SCAN+rVV10 run on BiTeO3I (space group P2_1/c) (remark: doubtful: it includes the strain energy of another functional's geometry) finished: formation energy from the elements = -1.14 eV per atom
SevenNet-0 (machine-learned potential) run on YSc2In2N5 (space group C2/m) finished: formation energy from the elements = -1.01 eV per atom
MACE-MPA-0 (machine-learned potential) run on Mg5Rh6Sn (space group Cmmm) finished: formation energy from the elements = -0.57 eV per atom
DFT-PBEsol run on Ag4ZnIn2 (space group C2/m) finished: formation energy from the elements = 0.00 eV per atom
SOGGA run on In2AlAs3 (space group C2) (remark: doubtful: it includes the strain energy of another functional's geometry) finished: formation energy from the elements = -0.21 eV per atom
DFT (r2SCAN) run on Zn5Pb3Si4 (space group P-43m) finished: formation energy from the elements = 0.38 eV per atom
DFT-PBEsol run on Ti4MnTe4 (space group I4/m) finished: formation energy from the elements = -0.65 eV per atom
DFT-PBEsol run on TaNbPd6 (space group P-6m2) finished: formation energy from the elements = -0.47 eV per atom
DFT (r2SCAN) run on Sc4Ag2CuAl (space group R-3m) finished: formation energy from the elements = -0.33 eV per atom
MS-B86bl run on Ru3RhAl4 (space group I4/mmm) (remark: doubtful: it includes the strain energy of another functional's geometry) finished: formation energy from the elements = -0.85 eV per atom
rVV10 run on Zr3NbS8 (space group R-3m) finished: formation energy from the elements = -1.53 eV per atom
DFT (r2SCAN) run on K2BaCd2Te4 (space group C2/m) (remark: doubtful: it includes the strain energy of another functional's geometry) finished: formation energy from the elements = -1.15 eV per atom
r2SCAN+SOC run on MoPtPd (space group Imm2) (remark: doubtful: it includes the strain energy of another functional's geometry) finished: formation energy from the elements = -0.25 eV per atom
DFT (r2SCAN) run on K2BC3N3 (space group Fdd2) finished: formation energy from the elements = -0.33 eV per atom
hybrid DFT (HSE06) run on K2LiInAs2 (space group Cmce) finished: formation energy from the elements = -0.66 eV per atom
r2SCAN+SOC run on La2RhAl4Ge2 (space group I4/mmm) (remark: doubtful: it includes the strain energy of another functional's geometry) finished: formation energy from the elements = -0.83 eV per atom
hybrid DFT (HSE06) run on LaY5Sb6 (space group C2/m) (remark: doubtful: it includes the strain energy of another functional's geometry) finished: formation energy from the elements = -1.41 eV per atom
DFT (r2SCAN) run on BaHfAsPO8 (space group Cm) finished: formation energy from the elements = -2.82 eV per atom
DFT (r2SCAN) run on ScTaCo2Bi2 (space group Pmn2_1) finished: formation energy from the elements = -0.24 eV per atom
DFT (LDA) run on SnCoGe (space group F-43m) (remark: doubtful: it includes the strain energy of another functional's geometry) finished: formation energy from the elements = -0.15 eV per atom
DFT (r2SCAN) run on Na2MoCl4F2 (space group C2/m) finished: formation energy from the elements = -1.97 eV per atom
hybrid DFT (HSE06) run on Cu8In (space group I4/mmm) finished: formation energy from the elements = -0.01 eV per atom
DFT-PBEsol run on MnFeCo4Ni8 (space group Cm) finished: formation energy from the elements = 0.02 eV per atom
DFT (r2SCAN) run on Cu5In (space group Cmmm) finished: formation energy from the elements = 0.02 eV per atom